We ran r²SCAN on Hf1 N4 Nb2 Ta1 [Pmm2] and found that its EPC constant λ is 0.300 and its electron mean free path λ (300 K) is 6.022 nm.